Computed values

| compound | symmetry | system | method | result |
|---|---|---|---|---|
| ordered Ta₀.₂Nb₀.₈C | I4/m | - | r²SCAN | formation energy -0.65 eV atom⁻¹ |
| Mo₂Ba₃O₈ | C2/c | - | r2SCAN+U | bulk modulus 58 GPa |
| Ca₂Sr₂Li₂Ge₂Te₄Se₃ | R3̄m | - | r2SCAN+rVV10 | calculated density 4.54 g/cm3; E_compound − E_competing phases 73 meV atom⁻¹; E_coh 3.92 eV atom⁻¹; D(E_F) 0.08 per eV per atom |
| NaCa2ScO4 | Cmmm | - | r²SCAN | shear modulus of elasticity 82 GPa; elastic modulus (E) 199 GPa |
| Ca₂O | Fm3̄m | - | HSE06 | calculated minimum direct energy gap 1.69 eV |
| SrCs₂SiS₄ | P2₁/c | - | HSE06 | calculated band gap 4.56 eV |
| MoTc4Si3 | C2/m | (21-1) surface | r²SCAN | work function φ 4.47 eV |
| V₃Bi₅O₁₅ | P1 | temperature: 300 | HSE06 | c-axis lattice thermal conductivity at room temperature from the Boltzmann transport equation with HSE06 0.89 W/m-K |
| CuFe | P4/mmm | double counting: fixed, bands: r2scan, kelvin: 600 | r2SCAN+DMFT at 600 K with a fixed double counting | change in resistivity ρ on lowering the assumed scattering rate from Γ to Γ/10 7 %; DMFT-calculated S²/ρ in the PM phase at 600 K 0.0 μW/(cm K²); κ_e(600 K) from paramagnetic DMFT 13.9 W/m-K |
| Ru₂GeTe | Pmc2₁ | - | r2SCAN+rVV10 | atomic volume 16.9 Å³/atom |
| SiTe₂ | Pna2₁ | - | HSE06 | calculated minimum direct energy gap 1.95 eV |
| Co₂CaSb₂O₈ | Cmce | - | r2SCAN+U | calculated minimum direct energy gap 1.56 eV |
| Ag₄Li₂Te₂Se | P3̄m1 | - | r2SCAN+D4 | net magnetization 0.00 μB per atom |
| GaZnGeN₃ | P2₁ | - | r2SCAN, harmonic | min. optical phonon freq. at Γ (DFT-r2SCAN, neg. if imag.) 122 cm-1; highest optical phonon frequency at the Gamma point calculated with r2SCAN without LO/TO splitting 775 cm-1; r2SCAN frequency of the softest cell-doubling mode (imaginary shown as negative) 75 cm-1; phonon ω_min (r2SCAN, negative if imaginary, else 0) 0 cm-1; phonon cutoff frequency from r2SCAN 799 cm-1; mean vibrational frequency from the r²SCAN functional 417 cm-1 |
| Bi₄Au₃Y₃ | R3m | - | r2SCAN+rVV10 | bulk modulus 50 GPa |
| Cd₅Mg₃SbN | Cm | - | r²SCAN | atomic volume 19.2 Å³/atom |
| VKO₂ | R3̄m | temperature: 300, mass of: K, mass: 10.0 | Boltzmann equation in PET-OMat, on a structure that the potential relaxed and DFT didn't, with K's mass set to 10 | average κ_L at room temperature (MLIP, BTE, one element's mass modified) 6.04 W/m-K; largest eigenvalue of the κ_l tensor at room temperature (Peierls–Boltzmann equation, machine-learned force field, mass of one species rescaled) 7.03 W/m-K; lowest directional κ_L at room temperature from the phonon Boltzmann transport equation using a machine-learning interatomic potential, with one element's mass modified 4.07 W/m-K; ratio of maximum to minimum directional lattice thermal conductivity at room temperature from the Boltzmann transport equation with a machine learning potential and a modified atomic mass for one element 1.73; isotopically pure κ_lat at room temperature (orientational average, phonon BTE, machine-learned force field, mass substitution on one element) 6.05 W/m-K; mean relative phonon linewidth at room temperature (BTE, machine-learning potential, one element's mass changed) 3.97 % |
| SnHgRa₂ | Amm2 | - | r²SCAN | phonon mean-free-path at a normalised accumulated thermal conductivity of 0.5 at room temperature (Peierls–Boltzmann equation, r²SCAN) 14.8 nm; four-phonon scattering fraction for heat-carrying modes at room temperature from the Boltzmann transport equation with r2SCAN 13.3 % |
| FeCu₂GeS₄ | I4̄2m | - | r2SCAN+U | shear modulus of elasticity 33 GPa; elastic modulus (E) 88 GPa |
| Ga₉AuPt₈Ta₈Hf | P31m | - | HSE06 | calculated band gap 1.65 eV |
| BeMgSiC₂ | P3m1 | - | r²SCAN | formation energy -0.15 eV atom⁻¹ |
| GeSb₄Te₄ | P3̄m1 | - | Meep, on r2SCAN+D4 | polarization extinction ratio (PER) of the wire grid at 193 nm 11.2 dB; transmittance of the wire-grid polariser at a wavelength of 193 nm 23 % |
| CuLi₂Ge | F4̄3m | - | r²SCAN | formation energy -0.33 eV atom⁻¹ |
| TiZr₃Y₄O₁₄ | R3̄m | - | a learned potential, harmonic, on a structure that the potential relaxed and DFT didn't | frequency of the softest zone-centre optic mode with a machine-learning interatomic potential (negative when imaginary) -48 cm-1; highest zone-centre mode wavenumber from an ML force field neglecting LO/TO splitting 809 cm-1; phonon ω_min over cell-doubling q (ML potential, < 0 if imaginary) -47 cm-1; largest imaginary phonon frequency from a machine-learning potential (given as negative, 0 if none) -48 cm-1; maximum phonon frequency (machine-learning potential) 821 cm-1 |